Calculated properties

Within ωB97M-V//r2SCAN+rVV10, the ligand transfer F* + Htfac → tfac* + HF (tfac = trifluoroacetylacetonate), which hands tfac to a top Hf atom (originally bonded to 5 F and 3 O) on surface-fluorinated monoclinic HfO$_2$(-111) (F coverage: 18.3 atoms/nm²) (lateral cell area of 1.31 nm²) (remark: not checked against measurements; the starting site has a lower form; the surface is metastable, as it has a lower form) is found to have an energy of adsorption before the reaction step (negative if bound) of -1.15 eV, an energy change of reaction, separated reactants to products after desorption of -0.40 eV and an energy of the adsorbed products relative to the separated reactants, before desorption of 0.35 eV.
Within HSE06-D3(BJ)//r2SCAN+rVV10, the ligand transfer F* + BBr3 → Br* + BFBr2, which hands Br to a top Si atom (originally bonded to 3 O and 1 F) on amorphous SiO$_2$ surface with an F coverage of 4.1 nm⁻² (lateral cell area of 1.45 nm²) (remark: not checked against measurements; one patch of a glass that a learned potential made; the surface is metastable, as it has a lower form) is found to have an energy of adsorption before the reaction step (negative if bound) of -0.65 eV, an energy change of reaction, separated reactants to products after desorption of -0.09 eV, an energy of the adsorbed products relative to the separated reactants, before desorption of -0.51 eV and a reaction energy of the product desorption step of 0.42 eV.
Within rev-vdW-DF2//r2SCAN+rVV10, the etch step PF3(g) → F (on 1 Sn) + PF2 (on 1 O and 1 Sn) (PF3 breaking its P-F bond) on pristine (110) facet of rutile-phase SnO$_2$ (periodic slab with a lateral area of 1.29 nm²) (remark: not checked against measurements; sensitive to the slab's thickness) is found to have an energy change on adsorption of the intact reactant (negative if bound) of -0.63 eV and a product energy minus the sum of the isolated reactant energies of -1.68 eV.
Within RPBE//r2SCAN+rVV10, the reaction H2O(g) → OH* + H* (dissociative adsorption; OH goes to the Ge adatom and H to the Ge rest atom) at an adatom and the nearest rest atom (bare Ge and bare Ge) on 2×2 adatom structure of clean Ge(111) (1.66 nm² slab cell) (remark: not checked against measurements) is found to have an energy of adsorption before reaction, with negative values for bound states of -0.04 eV and a reaction energy with the separated reactants as the zero of energy, to the product of -0.30 eV.
Within r2SCAN+rVV10, the etch step (*N)2Si(OH)2 + H2O(g) → (*N)Si(OH)3 + *NH (H2O breaking the Si-N back bond; once the site has reacted with 1 H2O; the site also has a dative bond to *NH2) on OH/NH-terminated β-Si$_3$N$_4$(0001) (6.0 OH/nm², 6.0 NH/nm²) (periodic slab with a lateral area of 1.50 nm²) (remark: not checked against measurements; the surface is metastable, as it has a lower form) is found to have an energy change on adsorption of the intact reactant (negative if bound) of -0.77 eV.
Within HSE06-D3(BJ)//r2SCAN+rVV10, the reaction Ga(CH3)3(g) + NH2* → NH(Ga(CH3)2)* + CH4(g) (exchange with a surface group; the two bonds swap partners) at a surface Ga atom on GaN (10-10) surface, otherwise clean (H bonded to a neighbouring N, A = 1.32 nm² per cell) (remark: not checked against measurements) is found to have an energy of adsorption before reaction, with negative values for bound states of -1.76 eV, an energy change on going from the separated reactants to the separated products of -1.56 eV, an E(adsorbed products) − E(separated reactants), before desorption of -1.93 eV and an E$_{des}$ (product) of 0.36 eV.
Within rev-vdW-DF2//r2SCAN+rVV10, the reaction SiF4(g) → SiF3* + F* (dissociative adsorption) at the two atoms of one dimer (bare Si and bare Si) on otherwise H-covered 3C-SiC(001)-2×1 (1.52 nm² cell) (remark: not checked against measurements) is found to have an energy of adsorption before reaction, with negative values for bound states of -0.24 eV and a reaction energy with the separated reactants as the zero of energy, to the product of -2.55 eV.
The reaction Ga(C2H5)3(g) → Ga(C2H5)2* + C2H5* (dissociative adsorption; Ga(C2H5)2 goes to the As atom and C2H5 to the In atom) at two bonded surface atoms (bare In and bare As) on clean InAs (110) (1.57 nm² slab cell) was studied in ωB97M-V//r2SCAN+rVV10 (remark: not checked against measurements), where its energy of adsorption before reaction, with negative values for bound states equals -1.36 eV and its reaction energy with the separated reactants as the zero of energy, to the product equals -1.48 eV.